First-principles data

Sr6Si2SO in C2/m by MACE-MPA-0 (machine-learned potential) (remark: doubtful: the cell and its end members may not have kept one structure) -> energy of mixing from Sr3SiO and Sr3SiS in the Imma structure 37.57 meV/atom